Calculated properties

LC-ωPBE-D3(BJ)/SMD//B3LYP-D4 gives Si-Si bond breaking in SiH2-Si by H2O with H3PO4 assistance, edge site, ten-atom Si cage with H termination, (100)-face cluster model, aqueous (3 further explicit waters, etchant at 1 mol/L, direct path with no adduct) (remark: this method missed its lab check) an overall free-energy barrier ΔG‡ (25 °C, largest climb from the reactants or any earlier minimum) of 139.9 kJ mol⁻¹ and a per-bond log10 TST rate (rate in s⁻¹) for 1 M etchant at T = 25 °C of -11.7.
DFT-r2SCAN gives an O atom (bonded to 1 In, 1 Ga and 1 Zn; 3.62 Å from the defect) at two interstitial H from a split H2 (charge 0; as one H on metal and a hydroxyl; the metals nearest to either H are Zn at 1.6 Å, Zn at 2.5 Å, In at 2.6 Å, In at 2.6 Å and In at 2.8 Å) in a-In–Ga–Zn–O with cation ratio In:Ga:Zn = 1:1:2 (remark: not checked against measurements; a learned potential made the glass; with the core hole its sign may differ) an initial-state O 1s core-level binding energy shift relative to the O average in the defect-free film of -0.01 eV and an O 1s binding energy shift without final-state effects, relative to the same atom in the absence of the defect of 0.15 eV.
DFT-HSE06 gives a vacant Si site near the boundary between Si4O5N2 and a Si(001) substrate (1.0 Å into the Si from interface 1, at a site bonded to 1 O + 3 Si, Fermi level at the VBM of Si, against Si) (remark: one site in one model; a nearby site is lower; a lower state of another sort isn't counted; not converged with the cell's size; not checked against measurements) a formation energy (q = -2) of 5.89 eV.
transition-state theory on RPBE//r2SCAN+rVV10 gives the reaction PH3(g) → PH2* + H* (dissociative adsorption; PH2 goes to the Ga atom and H to the As atom) at two bonded surface atoms (bare Ga and bare As) on clean (110) surface of GaAs strained in-plane by −1.5% (1.31 nm² cell) (remark: r2SCAN+rVV10 missed its lab check on barriers) a log₁₀ of the rate of crossing the barrier from the gas, per free site, in s⁻¹, at p = 1 Torr and T = 400 °C of -6.7, a log₁₀ of the rate of crossing the barrier from the gas, per free site, in s⁻¹, at p = 1 Torr and T = 550 °C of -4.9 and a log₁₀ of the rate of crossing the barrier from the gas, per free site, in s⁻¹, at p = 1 Torr and T = 700 °C of -3.7.